Calculated properties

As1 Ba1 Hf7 O16 (space group P1) | r²SCAN | G-modulus: 73 GPa | modulus of elasticity: 192 GPa